Q: What does r2SCAN on r2SCAN+rVV10 geometries give for a Co atom (bonded to 7 C, and to Zr of the surface) of intact adsorbed CoCp(CO)2 on bare monoclinic ZrO2(-111) (coverage 0.75 per nm²)?
A: The Bader charge of Co (ground state) is 0.51 e.